formula & space group & system & method & remark & result \\
\hline
Zr2CrMnCo2 & Cmcm & - & PET-OMat-S (machine-learned potential) & - & lowest optical phonon at the zone centre (negative if imaginary) 69.45 cm⁻¹ \\
As$_{2}$CoRh & P2$_{1}$/m & - & PBEsol+DMFT & - & largest lasting moment of a d shell in the paramagnet 0.230 μB; largest instantaneous moment of a d shell 1.385 μB; mass enhancement of the quasiparticles 1.318 \\
CrN$_{3}$NbZr & I4mm & - & r²SCAN & doubtful & volume 11 Å³ per atom \\
AsB$_{4}$Ga$_{2}$In$_{2}$P$_{7}$ & P1 & P1 order with 17% unlike pairs & PBEsol & doubtful: a label or description may not fit the structure that was computed & theoretical smallest direct gap 0.216 eV \\
Al$_{6}$PtRh$_{5}$ & Cmmm & - & r2SCAN+rVV10 & - & energy of formation -1.1 eV per atom \\
MoTe$_{2}$ & P6$_{3}$mc & on the lattice of ZrTe2 & r2SCAN+rVV10 & - & density of states within about 0.2 eV of the Fermi level 0.860 states/eV per atom \\
Cd$_{2}$K$_{2}$SrTe$_{4}$ & C2/m & -0.8% biaxial strain in the (010) plane & HSE06 & - & theoretical band gap 2.1 eV \\
PSiTi & P4/nmm & - & HSE06 & - & density of states within about 0.2 eV of the Fermi level 0.260 states/eV per atom \\
Ac$_{2}$HfN$_{2}$S$_{2}$ & I4/mmm & +3% uniaxial strain along [001] & DD-r2SCANH & - & theoretical smallest direct gap 2.163 eV \\
AgMgNi$_{2}$Sc$_{4}$ & R$\bar{3}$m & - & HISS & - & volume 18 Å³ per atom \\
Ge$_{2}$MgPdPt & I$\bar{4}$m2 & - & HSE12 & - & density of states within about 0.2 eV of the Fermi level 0.301 states/eV per atom \\
Ir3Fe3Cu2 & Cmmm & -1.2% biaxial strain in the (001) plane & HSE06 & doubtful & volume 13 Å³ per atom \\
Fe$_{7}$Pt & Cmmm & +2% biaxial strain in the (010) plane & MEAM (force field) & doubtful: it relaxed to a cell whose proportions differ from the given one's by over 8% & volume 13 Å³ per atom \\
HNiSe2 & Pmn21 & on the lattice of HNiS2 & r2SCAN+rVV10 & - & reflectance at 589 nm 48.20 %; refractive index at 589 nm 2.590; extinction coefficient at 589 nm 2.667; refractive index at 193 nm 1.464; extinction coefficient at 193 nm 1.325 \\
SrZrFe4Ge4 & C2/m & - & MACE-MPA-0 (machine-learned potential) & doubtful: it relaxed to a cell whose proportions differ from the given one's by over 8% & energy of formation -0.3 eV per atom \\
Bi$_{4}$Se$_{8}$Si & F$\bar{4}$3m & - & PBEsol & - & mean electron mass 0.21 electron masses \\
Bi$_{2}$Ge$_{3}$O$_{9}$ & P6$_{3}$/m & +0.5% biaxial strain in the (0001) plane & M06-SX & - & theoretical smallest direct gap 4.901 eV \\
VFe8 & I4/mmm & +1.5% biaxial strain in the (001) plane & r²SCAN & doubtful & density of states within about 0.2 eV of the Fermi level 0.505 states/eV per atom; spin polarisation near the Fermi level -28.91 %; largest spin moment on one atom 2.505 μB \\
MoNbS$_{4}$ & Pmma & - & r2SCAN+D3(BJ) & - & density 4.692 g/cm³; mean distance to the nearest neighbour 2.419 Å; lattice constant a 12.16 Å; lattice constant b 3.261 Å; lattice constant c 5.657 Å \\
AsCdSbSr$_{2}$ & Cmc2$_{1}$ & - & r²SCAN & - & mean electron mass 0.14 electron masses \\
Pd$_{4}$Sc$_{3}$Ti & I4/mmm & - & PBEsol & - & volume 17 Å³ per atom \\
C$_{4}$H$_{12}$F$_{4}$O$_{2}$Se$_{2}$Sn$_{2}$ & P$\bar{1}$ & - & PET-OMat-S+D3(BJ) (machine-learned potential) & - & lowest optical phonon at the zone centre (negative if imaginary) 51.07 cm⁻¹ \\
Hf$_{2}$O$_{8}$TiZr & Pm & +2% uniaxial strain along [001] & PET-MAD-S 1.6 (machine-learned potential) & - & volume 20 Å³ per atom \\
BiCu$_{2}$Mg$_{2}$Sb & P$\bar{4}$m2 & - & SevenNet-0 (machine-learned potential) & - & volume 21 Å³ per atom \\